DFT results

When La1 Na1 O6 Ti2 (Cmmm, No. 65) is calculated with r²SCAN, the mass density is 5.07 g/cm^3, the signed distance to the hull of all other phases (positive above) is -23 meV per atom and the cohesive energy (E_coh) is 6.48 eV per atom. We ran GGA-PBEsol on N23 Ti21 (P4/mmm, No. 123) and found that its mass density is 5.29 g/cm^3, its signed distance to the hull of all other phases (positive above) is 28 meV per atom and its density of states at the Fermi energy is 0.42 per eV per atom. When C13 Hf11 Sc3 (R3m, No. 160) is calculated with r²SCAN, the mass density is 10.57 g/cm^3, the signed distance to the hull of all other phases (positive above) is 14 meV per atom, the cohesive energy (E_coh) is 7.69 eV per atom and the density of states at the Fermi energy is 0.17 per eV per atom. When As1 Rb1 S6 (Pc, No. 7) (non-spin-polarized) is calculated with r2SCAN+rVV10, the mass density is 2.64 g/cm^3 and the cohesive energy (E_coh) is 3.15 eV per atom. When Ba2 Nb2 O7 (Pnma, No. 62) is calculated with r2SCAN+rVV10, the mass density is 5.94 g/cm^3, the signed distance to the hull of all other phases (positive above) is 17 meV per atom and the cohesive energy (E_coh) is 6.66 eV per atom. We ran r2SCAN+rVV10 on Cs1 Sb2 Sc3 Te2 (R-3m, No. 166) and found that its mass density is 5.31 g/cm^3, its cohesive energy (E_coh) is 4.30 eV per atom and its density of states at the Fermi energy is 0.124 per eV per atom. We ran r²SCAN on Ca2AuC8 (C2/m) and found that its mass density is 3.97 g/cm^3, its signed distance to the hull of all other phases (positive above) is 62 meV per atom, its cohesive energy (E_coh) is 6.38 eV per atom and its density of states at the Fermi energy is 0.30 per eV per atom. When CsRbW3Tc3Sb3Se3 (P21/m) is calculated with r2SCAN+rVV10, the mass density is 7.52 g/cm^3, the signed distance to the hull of all other phases (positive above) is 96 meV per atom and the cohesive energy (E_coh) is 4.91 eV per atom.